Calculated properties

DFT-r2SCAN predicts that the (100) facet of Sc$_3$PN (No. 63) (terminated by Sc$_3$PN over Sc$_3$PN) has an E$_{vac}$ − E$_F$ of 2.98 eV.